With PBE, we obtain for Ba2ZrSnO6 in P4/mmm (remark: without LO-TO splitting) a top zone-centre optical mode of 678 cm-1.
With optB88-vdW, we obtain for HfZr2N3 in C2/m a density of states within about 0.4 eV of the Fermi energy of 0.313 states/eV per atom.
Calculations on MgAg6Zn in P4/mmm with PET-OMAD-S (machine-learned potential) yield a bulk modulus of 100 GPa.
Calculations on Co2PtAl in Pmmm (-1.6% biaxial strain in the (100) plane) with MACE-MPA-0 (machine-learned potential) yield a volume of 12.5 A^3/atom.
Calculations on SbPO5 in Cc (with the lattice vectors of AsPO5) with HSE06@PBE yield a theoretical smallest valence-to-conduction band gap at the same k-point of 3.389 eV.
Calculations on Sc2InBN4 in P3m1 with PBE (remark: doubtful) yield an average ε_∞ of 7.390 and a directionally averaged long-wavelength refractive index of 2.719.
With PBE+D3(BJ), we obtain for WSTe in P-6m2 (+3% [1-100] uniaxial strain) an E_strained − E_unstrained of 8.496 meV atom⁻¹ and a σ_uniaxial (tensile > 0) of 4.670 GPa.
With PBE, we obtain for cubic InP in F-43m ((001) plane strained biaxially by +1%) a crystallographic density D_x of 4.521 g/cm^3, an average nearest-neighbor distance ⟨d_NN⟩ of 2.591 Å, a minimum first-shell distance around P of 2.591 Å, a longest P–neighbour distance in the first coordination sphere of 2.591 Å and an ε_⊥ (normal to the (001) plane) of -1.061 %. When unstrained InP (F-43m) is measured, the density is 4.79 g/cm³ (theoretical density).
With PBE+D3(BJ), we obtain for Si2CGe in P3m1 a density of states within about 0.4 eV of the Fermi energy of 0.191 states/eV per atom.
Calculations on CdZnS2 in P3m1 (+2.4% biaxial strain in the (0001) plane) with AM05 yield an E_strained − E_unstrained of 7.755 meV atom⁻¹ and a half-trace of the in-plane stress tensor (compression negative) of 2.541 GPa.
With PET-OMat-S (machine-learned potential), we obtain for Fe4PtPdNi2 in Pmm2 a volume of 12.6 A^3/atom.
With rVV10, we obtain for ZrS3 in P2_1/m ((001) plane strained biaxially by +1%) (remark: without LO-TO splitting) a top zone-centre optical mode of 500 cm-1. In the lab, unstrained ZrS3 (ZrSe3 type, P21/m) shows a highest zone-centre phonon of 530 cm⁻¹ (Ag mode, S-S pair stretch, Raman).
With r2SCAN, we obtain for Ta2NbC3 in P-6m2 (-1% [0001] uniaxial strain) a density of states within about 0.4 eV of the Fermi energy of 0.418 states/eV per atom.
Calculations on Ti3SiC4 in P-43m (with the lattice vectors of Sn3SiC4) with PBEsol yield a theoretical energy band gap of 0.47 eV.
Calculations on ZnHgSeTe in R3m with Stillinger-Weber (force field) yield a lowest optical-branch frequency at the BZ center (negative for an imaginary mode) of 57.66 cm-1.
With SCAN, we obtain for BaCuAs in P6_3/mmc (at 1 GPa) a theoretical energy band gap of 0.00 eV.